Calculated properties

| Formula | Symmetry | Case | Theory | Result |
|---|---|---|---|---|
| In<sub>2</sub>Al<sub>3</sub>N<sub>2</sub>As<sub>3</sub> | R3m, rhombohedral | - | MACE-MPA-0 (machine-learned potential) | lowest optical-branch frequency at the BZ center (negative for an imaginary mode) 32.84 cm⁻¹ |
| AuCu5Sn6 | P-3m1 | +1.5% uniaxial strain along [0001], other dimensions held | r2SCAN | electronic density of states near the Fermi level (within about 0.4 eV) 0.313 states/eV per atom; strain-induced change in total energy 1.830 meV atom⁻¹; stress along the uniaxial loading direction (positive for tension) 2.273 GPa |
| wurtzite MgO | - | -2.4% uniaxial strain parallel to [1-100] | rigid-ion Morse (force field) | lowest optical-branch frequency at the BZ center (negative for an imaginary mode) 146.6 cm⁻¹ |
| AlSn | P-6m2, hexagonal | - | PBE | cell volume per atom 25.4 Å³ per atom |